Simulation summary

C₄H₉N₇ (P2₁/m) by r²SCAN+rVV10 => energy of formation -0.01 eV per atom
sodium silver chloride Na₃Ag₅Cl₈ (R3̄m) by r2SCAN meta-GGA => calculated least direct gap 2.09 eV
K2GaI3 (Immm) by r²SCAN+rVV10 => quadrupole coupling size (Ga) 1.98 MHz, highest NQR line (Ga) 1.09 MHz
AgAl5S8 (F-43m) by r2SCAN meta-GGA => energy of formation -1.12 eV per atom